MnNi4Cu (P21/m) by r²SCAN => magnitude of e²qQ/h at the Cu site 5.95 MHz, highest Cu NQR frequency 3.42 MHz
Y2IrGeSi (C2/m) by r²SCAN => mean Bader basin volume V_Bader of Y 16.0 Å³, mean Bader basin volume V_Bader of Ir 24.8 Å³, mean Bader basin volume V_Bader of Ge 27.5 Å³, mean Bader basin volume V_Bader of Si 15.6 Å³
monoclinic Cu₅Cr₂O₂(PO₄)₄ (C2/m) by r2SCAN+U => valence band edge splitting ΔE_v between spin channels 0.20 eV, energy separation between the spin-up and spin-down conduction band minima 3.25 eV
rhombohedral RbNaCa₂Cl₆ (R3) by r2SCAN+rVV10 => hull distance 33 meV atom⁻¹, E_coh per atom 3.99 eV atom⁻¹, volumetric mass density 2.36 g cm⁻³
MgHfNb2N4 (P2/m) by r²SCAN => mean Bader basin volume V_Bader of Mg 4.5 Å³, mean Bader basin volume V_Bader of Hf 10.3 Å³, mean Bader basin volume V_Bader of Nb 11.2 Å³, mean Bader basin volume V_Bader of N 12.2 Å³
rhombohedral Mo₈Ga₄₀C (R3̄) by r²SCAN => mean atomic volume 17.1 A^3/atom
olivine-type Mg₂SiS₄ by r2SCAN shifted to the HSE06 gap => photon energy at which the direct absorption coefficient reaches 1 μm⁻¹ 4.81 eV, calculated absorption onset energy minus bandgap 0.78 eV, photon energy at which the direct absorption coefficient reaches 10 μm⁻¹ 5.24 eV, direct absorption coefficient at 589 nm 0.00 per μm, maximum theoretical PV efficiency for a 0.5-micrometer-thick absorber (direct absorption only) 0.0 %
wolframite-type MnReO4 (P2/c) by r2SCAN+U shifted to the HSE06 gap => calculated absorption onset energy minus bandgap 0.11 eV, photon energy at which the direct absorption coefficient reaches 10 μm⁻¹ 1.78 eV, direct absorption coefficient at 589 nm 23 per μm, maximum theoretical PV efficiency for a 0.5-micrometer-thick absorber (direct absorption only) 27.7 %